ωB97M-V without VV10//ωB97X-D3(BJ) predicts that gaseous TaCl(NH2) (name: amidochlorotantalum) (remark: not checked against measurements; a ground state's spin is unsure; spin-contaminated) has a mean electronic polarisability at zero frequency of 12.2 Å3.
r2SCAN+rVV10 predicts that an antipolar Pbca Hf0.5Zr0.5O2 (100) slab in vacuum (6 cation layers) (2 NH-for-O substitution(s) per 27 Å² surface cell on each side, layer-by-layer Hf/Zr ordering, indices of the 10.0 × 5.2 × 5.1 Å bulk cell) (remark: not checked against measurements) has an avg. M–NH2 bond length (surface NH2, bound to 2 cations) of 2.28 Å, an average Bader charge per surface NH2 group with 2 cation neighbors of -0.62 e, a mean bond length of surface oxygen with 2 cation neighbours of 2.00 Å, an average Bader charge of 2-fold coordinated surface O of -1.28 e, a mean bond length of surface oxygen with 4 cation neighbours of 2.21 Å and an average Bader charge of 4-fold coordinated surface O of -1.38 e.
r2SCAN+rVV10 gives AlCl3/F-covered AlN(0001), 3 F per 4 top Al (adsorbed without dissociation, 1.00/nm²) (remark: partly dissociated, with a bond stretched by over 18%; the slab has an unscreened polarization field; at best metastable, as a reacted form is lower in r2SCAN+rVV10; a bond of the surface opens) a distortion energy of the surface on adsorption of 2.00 eV, an E_def(adsorbate) of 2.39 eV, an interaction energy between the deformed adsorbate and the deformed surface of -8.18 eV, a ΔEc,nl on adsorption (nonlocal dispersion term) of -0.40 eV, a zero-point vibrational energy difference upon adsorption of 0.05 eV and an ω_max of the adsorbate (harmonic) of 700 cm-1.
LC-ωPBE predicts that a near-interface N-Si2 dangling bond in the Si3N4/Si(001) system (3.3 Å into the amorphous Si3N4 from interface 1, total charge 0, reaction: N• + H2 → N-H + H) (remark: one path at one site in one model; the bonds that change differ from those named; an end point may not be fully relaxed; more than one step, with one saddle converged; the path dips below its end; not checked against measurements) has an Ea,rev of 0.59 eV.
B2GP-PLYP-D3(BJ)//ωB97X-D3(BJ) predicts that formation of a rearranged TiH2Cl⁺ ion via e⁻ + TiH2Cl2 → TiH2Cl⁺ + Cl + 2e⁻ in the gas phase (remark: not checked against measurements) has a thermochemical threshold at 0 K of 11.80 eV.
transition-state theory on r2SCAN+rVV10 predicts that the reaction Mo(CO)6 → MoC6O6(NH2)* (in which the surface's Si-N bond parts, with what it took from the surface in brackets) at a full inhibitor layer of CF3COOH (bound by CF3COOH + NH2* → C2O2F3* + NH3; 3.4 per nm²) on a-Si3N4 with 4.3 NH2/nm² and 4.3 NH/nm² (cell footprint 1.16 nm², gas pressure set to 10 Pa) (remark: not checked against measurements; its edge-sharing tetrahedra may be unusually reactive; one patch of a glass that a learned potential made; the slab has a lower form; with estimated vibrations) has a log10 A (s⁻¹), reaction from the adsorbed state, 250 °C of 12.2 and a log10 of the surface reaction rate constant relative to the adsorbed state, k in s⁻¹, T = 250 °C of -9.3.
r2SCAN with semicore states predicts that an O atom (bonded to 2 In, 1 Ga and 1 Zn at 1.86 to 2.22 Å) in InGaZnO4 in a low-density amorphous state at 5.53 g/cm³ (defect-free quenched configuration #3) (remark: such values missed their lab check; a learned potential made the glass) has a ¹⁷O quadrupole coupling constant (C_Q) of -3.36 MHz.
r2SCAN ΔSCF on r2SCAN+rVV10 geometries predicts that an O atom (bonded to C and Si, and to Si of the surface) of intact adsorbed SiMe3(OMe) on bare Si(100) p(2×2) surface with tilted dimers (at a coverage of 0.85/nm²) (remark: not checked against measurements; at best metastable, as a reacted form is lower) has a core-level O 1s binding-energy shift (relative to O bonded to C and Si in gaseous SiMe3(OMe)) of 1.34 eV, an initial-state part of the O 1s shift (relative to O bonded to C and Si in gaseous SiMe3(OMe)) of 3.72 eV and a final-state (screening) part of the O 1s shift (relative to O bonded to C and Si in gaseous SiMe3(OMe)) of -2.38 eV.
HSE gives an O vacancy with added 2 H near the interface of amorphous SiO2 on amorphous InGaZnO4 (0.3 Å into the amorphous SiO2 from interface 1) (remark: one site in one model; a nearby site is lower; a lower state of another sort isn't counted; the passivant doesn't stay bonded at the defect; its depth differs with its charge; not checked against measurements) an energy change on passivation, atoms exchanged with H2 molecules, Fermi level at midgap of amorphous InGaZnO4 (negative if exothermic) of -2.40 eV.
ωB97M-V//PBE0-D3(BJ) predicts that the gas-phase reaction Zr(NEtMe)4 → Zr(NHMe)(NEtMe)3 + C2H4 (remark: not checked against measurements) has a ΔH(298 K) of reaction of 76.7 kJ/mol, a reaction Gibbs free energy at 298 K and 1 bar of 27 kJ/mol, a reaction Gibbs free energy at 500 K and 1 bar of -9 kJ/mol and a reaction Gibbs free energy at 700 K and 1 bar of -45 kJ/mol.
harmonic transition-state theory on rev-vdW-DF2 predicts that the reaction (MeCp)* → cyclo[C(CH2)CHCHCHCH]* + H* on Ir(211) (remark: this method missed its lab check on barriers) has a 200 °C forward rate constant, log10(k/s⁻¹) of 7.9, a 300 °C forward rate constant, log10(k/s⁻¹) of 8.9, a 400 °C forward rate constant, log10(k/s⁻¹) of 9.7 and a log10 of the reverse rate coefficient in s⁻¹ per surface site at 300 °C, for unit coverages of the reacting species of 3.8.
GGA-PBEsol gives polar orthorhombic (Pca21) ZrO2 with Sr on 3.12% of the cation sites and compensating vacancies on 1.56% of the O sites ((001) film at -2% biaxial strain, one quasi-random Zr31SrO63 cell, single domain, axis 1 the long one and 3 along the polarization as counted from fluorite) (remark: not checked against measurements) an elastic tensor component C11 of 406 GPa, an elastic tensor component C22 of 352 GPa, an elastic tensor component C33 of 375 GPa, an elastic tensor component C23 of 135 GPa, an elastic tensor component C13 of 133 GPa and an elastic tensor component C12 of 183 GPa.
ωB97M-V//ωB97X-D3(BJ) gives gaseous MoCp2Br (name: bromobis(cyclopentadienyl)molybdenum) an anion relaxation energy (E_relaxed − E_neutral geometry) of -0.25 eV.
RPBE at r2SCAN's lattice gives the complex formed by a substitutional C impurity at the O site and a substitutional Sr impurity at the Hf site in m-HfO2 (defect charge -1, O site with CN = 3, C1 point symmetry) a length of the defect's C-O bond of 1.476 Å.
detailed balance with unit sticking on rev-vdW-DF2 gives Ru(0001) with adsorbed CH3CH2CHCH2 (remark: this method missed its lab check on binding energies) a log10 of the desorption rate constant in s⁻¹ at 200 °C of 0.6, a log10 of the desorption rate constant in s⁻¹ at 300 °C of 3.6 and a log10 of the desorption rate constant in s⁻¹ at 400 °C of 5.7.
ωB97M-V//ωB97X-D3(BJ) gives gaseous (CH3)2NC(N)NCH(CH3)2 (remark: not checked against measurements) an adiabatic EA of 1.92 eV.
RPBE//rev-vdW-DF2 predicts that atomic Nb adlayer on Si-terminated NbSi2(10-12) (in-plane cell area 1.53 nm²) (remark: not checked against measurements) has an average formation energy per adsorbate with respect to solid Nb, 0.7 adsorbates/nm² of 0.13 eV.
HSE06-D3(BJ)//r2SCAN+rVV10 gives the reaction GeH4(g) + H* → GeH3* + H2(g) (exchange with a surface group; the molecule's Ge atom gives one of its own H atoms to the leaving group, and takes the surface's) at a surface Si atom on H-covered pseudomorphic Si0.75Ge0.25(001)-2×1 with the in-plane lattice of Si, film strain −1.0% (A = 2.36 nm² per surface cell) (remark: not checked against measurements; one random arrangement of the alloy; other bonds change too) a reaction energy ΔE, separated reactants → separated products of -0.41 eV, an E_rxn with the gaseous product still adsorbed, relative to the separated reactants of -0.47 eV and an energy required to desorb the gaseous product of 0.06 eV.
r2SCAN+rVV10 predicts that initially bare Al(110), after adsorbing 1.1 H per nm² (0.90 nm² cell) has a no. of broken back bonds (whole cell) of 0.0.
RPBE on r2SCAN+rVV10 geometries predicts that the Ir(001)/wz-AlN(0001)/Ir(001) heterostructure under short-circuit conditions (idealized single-domain stack with sharp interfaces, film of 8 cation planes, its in-plane lattice imposed on cubic close-packed Ir) (remark: not checked against measurements) has an Ez in the film (+z along the out-of-plane polarization) of 2.9 MV/cm.
GGA-PBEsol predicts that Ce-doped tetragonal ZrO2 (P42/nmc) with 6.25% of the cation sites substituted (Zr30Ce2O64 SQS supercell, one configuration, matched to the polar phase's (001) plane at -3% biaxial strain, own lowest-energy orientation) (remark: the same calculation in r2SCAN+rVV10 missed its lab check) has an orientationally averaged static dielectric constant, clamped cell of 40.5, a static εzz at fixed strain (z along both the film normal and the fourfold axis) of 20.4, a smallest eigenvalue of the static εr tensor at zero strain change of 20.4, a middle eigenvalue of the static dielectric tensor at fixed strain of 45.1 and a highest principal static relative permittivity at constant strain of 56.0.
r2SCAN+rVV10 predicts that an S atom (bonded to 2 C, and to Ti of the surface) of intact adsorbed thiophene on pristine TiN(100) (at a coverage of 0.86/nm²) has a r(S-C) of 1.85 Å, a S(adsorbate)-Ti(surface) bond distance of 2.57 Å and a height h above the top non-H atom of the adsorbate-free slab of 2.3 Å.
r2SCAN+rVV10 on rescaled rev-vdW-DF2 geometries gives Ni in place of one Al atom 2.7 Å below the Al-terminated γ-TiAl(110) surface (indices of the four-atom cell) (remark: the same calculation in rev-vdW-DF2 missed its lab check on pure metals; the slab may have a lower magnetic state) a substitutional formation energy referenced to ferromagnetic solid Ni and to solid Al of 0.49 eV and an energy of the impurity at this site relative to the same kind of site 5.5 Å deep (negative means more stable here) of -0.10 eV.
DLPNO-CCSD(T)/CBS//B3LYP-D4 plus ωB97M-V/SMD solvation predicts that aqueous Si-O scission with OH⁻ as the etching species (Si(OH)2F-OSiH3 cluster for SiO2) (plus 3 explicit H2O, etchant conc. 1 M, proceeding associatively) (remark: this method missed its lab check; the change with temperature is unreliable) has a log10(k_Eyring/s⁻¹) per bond at 80 °C with 1 mol/L etchant of 3.9.
transition-state theory on rev-vdW-DF2//r2SCAN+rVV10 gives the reaction Mo(CO)6 → Mo(CO)5* + CO* at a full inhibitor layer of hexanethiol (bound by HexSH → C6H13S* + ½ H2; 6.1 per nm²) on bare W(110) (1.48 nm² cell, gas at 10 Pa) (remark: not checked against measurements; from a constrained structure, not a true saddle; other bonds change too; the final products' energy is unknown; the inhibitors move aside, over an unknown barrier; the top may be a constrained point on the way into the layer; with estimated vibrations) a log10 of the net rate per site in s⁻¹ at 150 °C, for this reaction in the absence of competing ones of -38.6, a log10 of the net rate per site in s⁻¹ at 250 °C, for this reaction in the absence of competing ones of -31.8 and a log10 of the net rate per site in s⁻¹ at 350 °C, for this reaction in the absence of competing ones of -27.0.
rev-vdW-DF2//r2SCAN+rVV10 gives the reaction H* + H* → H2(g) (recombinative desorption) at the two atoms of one dimer (Ge-H and Ge-H) on H-covered Ge(001)-2×1, strained by −1.5% in its plane (2.48 nm² cell) (remark: r2SCAN+rVV10 missed its lab check on barriers) an activation energy of 1.88 eV and a reverse barrier from the adsorbed products of 0.98 eV.
rev-vdW-DF2//r2SCAN+rVV10 gives acetic acid adsorbed on a free monolayer of MoS2, with one top S in 16 missing (coverage 0.72 per nm², intact) (remark: not checked against measurements) an energy of adsorption, negative when adsorption is favorable of -0.35 eV.
LAK on r2SCAN geometries predicts that P-4m2 Si3Ge with 3.8×10²⁰ Ga atoms/cm³ occupying 3.12% of the Ge positions (atomically ordered alloy, neutral dopants on a regular lattice, r2SCAN cell of the dopant-free crystal, SOC off) (remark: not checked against measurements) has a Fermi level position below the valence band maximum of 0.178 eV and a depth of the Fermi level below the CBM of 1.065 eV.
rev-vdW-DF2 gives SiCl2SiCl3 adsorbed on Si-terminated IrSi(011) (axes b < a < c) (remark: some starts fell apart, so it may be short-lived) a nearest surface Si distance from adsorbate Cl of 2.40 Å, a nearest surface Ir distance from adsorbate Si of 2.35 Å, a longest Cl-Si bond length in the adsorbate of 2.31 Å and an internal Si-Si bond length of the adsorbate of 2.40 Å.
HSE predicts that an O vacancy near the interface of SiO2 on the polar faces of 4H-SiC (model 3) (1.7 Å into the amorphous SiO2 from interface 2, the C face, (000-1), of 4H-SiC against SiO2, at a site bonded to 2 Si, Fermi level at the VBM of 4H-SiC, against O2 molecules) (remark: one site in one model; not checked against measurements) has an E^f (q = 0) of 5.46 eV.
PBEsol ΔSCF on r2SCAN+rVV10 geometries predicts that a C atom (bonded to 3 H and C; one of 2 alike) of intact adsorbed AlMe2(OiPr) on pristine NiAl(110) (at a coverage of 1.08/nm²) (remark: its lab check passed, but had no case like this) has a C 1s binding energy (referenced to the Fermi level, calibrated to one measured line) of 284.56 eV.
HSE06 on r2SCAN geometries predicts that Co diffusion via vacancies in TiAlN2 (#141) (ordered-alloy cell, substitutional defect at N as a complex with a N monovacancy) (remark: not checked against measurements; a lower path may be missing; a hybrid on so coarse a k-mesh is unreliable in a metal; activation energies built on it missed their lab check) has a barrier to long-range 3D migration of 3.74 eV.